F_O in amorphous In-Zn oxide (In:Zn = 1:2), O site originally coordinated by four In atoms at 2.11, 2.13, 2.26 and 2.32 Å by r²SCAN (remark: a learned potential made the glass; not checked against measurements; one site in one model; the ion has left its site, so it's more like an interstitial near a neutral vacancy; includes a lasting rearrangement of the glass) => (+/-) transition level below the conduction band -0.97 eV
Cl_O defect in a-In-Ga-Zn-O with a cation ratio of In:Ga:Zn = 2:1:1, O site originally coordinated by four In atoms at 2.10, 2.17, 2.19 and 2.38 Å by r²SCAN (remark: a learned potential made the glass; not checked against measurements; one site in one model; in a larger cell the conduction band may take its electrons) => (+/-) transition level below the conduction band -0.39 eV
N_O defect in melt-quenched amorphous InGaZnO$_{4}$ (quench rate: 3 K/ps), site mean by HSE (remark: a learned potential made the glass; not checked against measurements, and a related check on crystals missed; a single hole may be bound too weakly) => (+/0) donor level below the conduction band 0.92 eV, (0/-) acceptor level below the conduction band 0.97 eV, (+/0) donor level above the valence band 1.67 eV, (0/-) acceptor level above the valence band 1.63 eV
vacancy of B beside an adatom of H in free-standing monolayer h-BN by r2SCAN+rVV10 (remark: the conduction band edge is a weakly bound state; an unsure charge correction; such values missed their lab check) => (-/2-) double acceptor level below the conduction band -0.03 eV